First-principles data

tetragonal CrTiNbO6 (P4_2nm, tetragonal) by HSE06 => optical dielectric constant 5.71, refractive index 2.39, birefringence 0.173, R (below Eg) 0.168, αel 14.1 Å³ per formula unit
triclinic PdCrF6 (P-1, triclinic) by HSE06 => optical dielectric constant 3.44, refractive index 1.85, birefringence 0.083, R (below Eg) 0.090, αel 10.3 Å³ per formula unit
cubic LaRuF6 (Fm-3m, cubic) by HSE06 => optical dielectric constant 2.17, refractive index 1.47, birefringence 0.000, R (below Eg) 0.037, αel 10.8 Å³ per formula unit
rhombohedral Ag3AsSe3 (R3c, rhombohedral) by r2SCAN (remark: has imaginary modes) => optical dielectric constant 8.93, refractive index 2.99, birefringence 0.376, R (below Eg) 0.249, αel 29.0 Å³ per formula unit, highest longitudinal-optic (LO) polar mode frequency 244 1/cm
monoclinic Bi2(SeO4)(TeO3)2 (C2/c, monoclinic) by r2SCAN => optical dielectric constant 4.28, ionic permittivity 12.8, refractive index 2.07, birefringence 0.157, R (below Eg) 0.121, αel 29.1 Å³ per formula unit
triclinic PdSb2F12 (P-1, triclinic) by HSE06 => optical dielectric constant 2.28, refractive index 1.51, birefringence 0.072, R (below Eg) 0.041, αel 14.6 Å³ per formula unit
monoclinic Sr3SbAs (P2_1/c, monoclinic) by HSE06 => optical dielectric constant 7.89, refractive index 2.81, birefringence 0.028, R (below Eg) 0.226, αel 29.2 Å³ per formula unit
triclinic CaS2O7 (P-1, triclinic) by r2SCAN => optical dielectric constant 2.10, ionic permittivity 2.28, refractive index 1.45, birefringence 0.029, R (below Eg) 0.034, αel 10.8 Å³ per formula unit
MgFe2O5 (Cmcm) by HSE06 => optical dielectric constant 7.31, refractive index 2.70, birefringence 0.573, R (below Eg) 0.212, αel 14.3 Å³ per formula unit
triclinic Hg2CdO2(SeO4) (P-1, triclinic) by r2SCAN => optical dielectric constant 3.93, ionic permittivity 5.17, refractive index 1.98, birefringence 0.270, R (below Eg) 0.108, αel 18.3 Å³ per formula unit
PrBi2O4Br (P4/mmm) by HSE06 => optical dielectric constant 5.20, refractive index 2.28, birefringence 0.187, R (below Eg) 0.152, αel 20.5 Å³ per formula unit
rhombohedral CdGa4Sb4Se (R3m, rhombohedral) by r²SCAN and r²SCAN+rVV10 => optical dielectric constant 13.2, ionic permittivity 1.88, refractive index 3.63, birefringence 0.148, R (below Eg) 0.323, αel 54.5 Å³ per formula unit
delafossite AgRhO2 (R-3m, rhombohedral) by r2SCAN => optical dielectric constant 10.3, ionic permittivity 1.88, refractive index 3.21, birefringence 0.044, R (below Eg) 0.275, αel 9.20 Å³ per formula unit
monoclinic GeAsP (C2, monoclinic) by HSE06 => optical dielectric constant 8.36, refractive index 2.89, birefringence 0.250, R (below Eg) 0.236, αel 12.9 Å³ per formula unit
rhombohedral Ni2MnSnO6 (R3, rhombohedral) by r²SCAN+U and HSE06 => optical dielectric constant 5.66, ionic permittivity 7.07, refractive index 2.38, birefringence 0.017, R (below Eg) 0.167, αel 14.8 Å³ per formula unit
monoclinic AgMnInTe3 (Cm, monoclinic) by r²SCAN+rVV10 and PBEsol+U => optical dielectric constant 9.84, ionic permittivity 2.32, refractive index 3.14, birefringence 0.034, R (below Eg) 0.267, αel 34.8 Å³ per formula unit
monoclinic AlP2O6F (C2/c, monoclinic) by HSE06 => optical dielectric constant 2.30, refractive index 1.52, birefringence 0.006, R (below Eg) 0.042, αel 8.92 Å³ per formula unit
double perovskite LiNd2IrO6 by r²SCAN and HSE06 => optical dielectric constant 5.20, ionic permittivity 13.7, refractive index 2.28, birefringence 0.135, R (below Eg) 0.152, αel 16.8 Å³ per formula unit
rhombohedral In6TeO12 (R-3, rhombohedral) by r2SCAN => optical dielectric constant 4.32, ionic permittivity 10.3, refractive index 2.08, birefringence 0.021, R (below Eg) 0.123, αel 29.3 Å³ per formula unit
rhombohedral RbTlO2 (R-3m, rhombohedral) by HSE06 => optical dielectric constant 4.37, refractive index 2.09, birefringence 0.306, R (below Eg) 0.124, αel 8.50 Å³ per formula unit
roquesite (CuInS2) by r2SCAN => optical dielectric constant 9.21, ionic permittivity 2.93, refractive index 3.04, birefringence 0.045, R (below Eg) 0.254, αel 14.8 Å³ per formula unit; vs expt.: electronic permittivity = 6.3 (chalcopyrite, from refractive index squared), refractive index = 2.6 (chalcopyrite), size of the birefringence = 0.0082 (ne < no)
monoclinic Cs3AlO3 (P2_1/c, monoclinic) by HSE06 => optical dielectric constant 2.96, refractive index 1.72, birefringence 0.035, R (below Eg) 0.070, αel 15.6 Å³ per formula unit
monoclinic Li2O2 (C2/m, monoclinic) by HSE06 => optical dielectric constant 2.54, refractive index 1.59, birefringence 0.257, R (below Eg) 0.052, αel 2.84 Å³ per formula unit
tetragonal Rb2PtH4 (P4_2/mnm, tetragonal) by r2SCAN => optical dielectric constant 2.73, ionic permittivity 2.64, refractive index 1.65, birefringence 0.024, R (below Eg) 0.060, αel 12.6 Å³ per formula unit